orthorhombic nickel monosilicide (NiSi) [Pnma], vacancy-assisted Cd migration, on Si's site, paired with a vacancy of Si, axes b < a < c
functional: PBEsol on r2SCAN geometries
remark: not checked against measurements
E$_{b}$(solute–vacancy), with E$_{b}$ > 0 for attraction: 0.03 eV

cubic nickel monoaluminide (NiAl) [Pm$\bar{3}$m], vacancy-assisted Cr migration, on Ni's site, paired with a vacancy of Ni
functional: PBEsol on r2SCAN geometries
remark: not checked against measurements
E$_{b}$(solute–vacancy), with E$_{b}$ > 0 for attraction: 0.10 eV

cubic RuTi [Pm$\bar{3}$m], vacancy-assisted Ga migration, on Ti's site, paired with a vacancy of Ti
functional: PBEsol on r2SCAN geometries
remark: not checked against measurements
E$_{b}$(solute–vacancy), with E$_{b}$ > 0 for attraction: -0.21 eV

cubic platinum dialuminide (PtAl$_{2}$) [Fm$\bar{3}$m], vacancy-assisted Mo migration, on Al's site, paired with a vacancy of Al
functional: optB86b-vdW on r2SCAN geometries
remark: not checked against measurements
E$_{b}$(solute–vacancy), with E$_{b}$ > 0 for attraction: 0.12 eV

orthorhombic rhodium silicide (RhSi) [Pnma], vacancy-assisted Ta migration, on Rh's site, paired with a vacancy of Rh, axes b < a < c
functional: PBEsol on r2SCAN geometries
remark: not checked against measurements; may not be converged with the cell's size
E$_{b}$(solute–vacancy), with E$_{b}$ > 0 for attraction: 0.38 eV

MoSi2 [I4/mmm], Mg migration by the vacancy mechanism, on Si's site, paired with a vacancy of Si
functional: PBEsol on r2SCAN geometries
remark: not checked against measurements; may not be converged with the cell's size
E$_{b}$(solute–vacancy), with E$_{b}$ > 0 for attraction: -0.14 eV

HfC [Fm-3m], Cd migration by the vacancy mechanism, on Hf's site, paired with a vacancy of Hf
functional: r2SCAN
remark: not checked against measurements; a lower resting form isn't counted
E$_{b}$(solute–vacancy), with E$_{b}$ > 0 for attraction: 2.40 eV

orthorhombic zirconium disilicide (ZrSi$_{2}$) [Cmcm], vacancy-assisted Be migration, on Si's site, paired with a vacancy of Si, axes c < a < b
functional: PBEsol on r2SCAN geometries
remark: not checked against measurements
E$_{b}$(solute–vacancy), with E$_{b}$ > 0 for attraction: -0.23 eV

cubic ScAl [Pm$\bar{3}$m], vacancy-assisted Sn migration, starting from Sn on Sc's site and a vacancy of Sc, whose lowest pair has Sn moved to Al's site
functional: RPBE on r2SCAN geometries
remark: not checked against measurements; may not be converged with the cell's size; the host rearranges differently round the pair and the lone vacancy
E$_{b}$(solute–vacancy), with E$_{b}$ > 0 for attraction: 0.52 eV

hexagonal vanadium aluminum carbide (V$_{2}$AlC) [P6$_{3}$/mmc], vacancy-assisted Cd migration, on Al's site, paired with a vacancy of Al
functional: r2SCAN
remark: not checked against measurements
E$_{b}$(solute–vacancy), with E$_{b}$ > 0 for attraction: 0.02 eV

cubic OsAl [Pm$\bar{3}$m], vacancy-assisted Si migration, on Al's site, paired with a vacancy of Al
functional: r2SCAN
remark: not checked against measurements; in the lowest pair an atom of Os has filled the Al vacancy and left its own site empty
E$_{b}$(solute–vacancy), with E$_{b}$ > 0 for attraction: -0.01 eV

cubic ruthenium aluminide (RuAl) [Pm$\bar{3}$m], vacancy-assisted Ta migration, starting from Ta on Ru's site and a vacancy of Ru, whose lowest pair has Ta moved to Al's site
functional: r2SCAN
remark: not checked against measurements; the host rearranges differently round the pair and the lone vacancy
E$_{b}$(solute–vacancy), with E$_{b}$ > 0 for attraction: 0.81 eV

Ta2C [P-3m1], In migration by the vacancy mechanism, on Ta's site, paired with a vacancy of Ta
functional: optB86b-vdW on r2SCAN geometries
remark: not checked against measurements
E$_{b}$(solute–vacancy), with E$_{b}$ > 0 for attraction: 1.05 eV

cubic nickel disilicide (NiSi$_{2}$) [Fm$\bar{3}$m], vacancy-assisted Mo migration, on Ni's site, paired with a vacancy of Ni
functional: PBEsol on r2SCAN geometries
remark: not checked against measurements
E$_{b}$(solute–vacancy), with E$_{b}$ > 0 for attraction: 0.16 eV

hexagonal hafnium diboride (HfB$_{2}$) [P6/mmm], vacancy-assisted Zn migration, on Hf's site, paired with a vacancy of Hf
functional: RPBE on r2SCAN geometries
remark: not checked against measurements; may not be converged with the cell's size
E$_{b}$(solute–vacancy), with E$_{b}$ > 0 for attraction: -0.18 eV

tetragonal iridium oxide (IrO$_{2}$) [P4$_{2}$/mnm], vacancy-assisted Ge migration, on Ir's site, paired with a vacancy of Ir
functional: PBEsol on r2SCAN geometries
remark: not checked against measurements
E$_{b}$(solute–vacancy), with E$_{b}$ > 0 for attraction: 0.00 eV

hexagonal titanium silicon carbide (Ti$_{3}$SiC$_{2}$) [P6$_{3}$/mmc], vacancy-assisted Sn migration, on Si's site, paired with a vacancy of Si
functional: optB86b-vdW on r2SCAN geometries
remark: not checked against measurements
E$_{b}$(solute–vacancy), with E$_{b}$ > 0 for attraction: 0.02 eV

hexagonal vanadium nitride (VN) [P$\bar{6}$m2], vacancy-assisted In migration, starting from In on N's site and a vacancy of N, whose lowest pair has In moved to V's site
functional: optB86b-vdW on r2SCAN geometries
remark: not checked against measurements; a structure wasn't relaxed in its final electronic state; the host rearranges differently round the pair and the lone vacancy
E$_{b}$(solute–vacancy), with E$_{b}$ > 0 for attraction: 1.22 eV

cubic ruthenium monosilicide (RuSi) [Pm$\bar{3}$m], vacancy-assisted Cd migration, on Ru's site, paired with a vacancy of Ru
functional: optB86b-vdW on r2SCAN geometries
remark: not checked against measurements; may not be converged with the cell's size
E$_{b}$(solute–vacancy), with E$_{b}$ > 0 for attraction: 0.29 eV

HfN [Fm-3m], Bi migration by the vacancy mechanism, on N's site, paired with a vacancy of N
functional: optB86b-vdW on r2SCAN geometries
remark: not checked against measurements
E$_{b}$(solute–vacancy), with E$_{b}$ > 0 for attraction: 0.44 eV

cubic trimolybdenum silicide (Mo$_{3}$Si) [Pm$\bar{3}$n], vacancy-assisted Bi migration, on Mo's site, paired with a vacancy of Mo
functional: RPBE on r2SCAN geometries
remark: not checked against measurements
E$_{b}$(solute–vacancy), with E$_{b}$ > 0 for attraction: 2.11 eV

hexagonal tungsten carbide (WC) [P$\bar{6}$m2], vacancy-assisted Y migration, on W's site, paired with a vacancy of W
functional: PBEsol on r2SCAN geometries
remark: not checked against measurements; may not be converged with the cell's size
E$_{b}$(solute–vacancy), with E$_{b}$ > 0 for attraction: 1.49 eV

trigonal Ni$_{2}$Al$_{3}$ [P$\bar{3}$m1], vacancy-assisted Cr migration, on Ni's site, paired with a vacancy of Ni
functional: RPBE on r2SCAN geometries
remark: not checked against measurements
E$_{b}$(solute–vacancy), with E$_{b}$ > 0 for attraction: 0.33 eV

tetragonal titanium trialuminide (TiAl$_{3}$) [I4/mmm], vacancy-assisted K migration, on Al's site, paired with a vacancy of Al
functional: RPBE on r2SCAN geometries
remark: not checked against measurements
E$_{b}$(solute–vacancy), with E$_{b}$ > 0 for attraction: 0.82 eV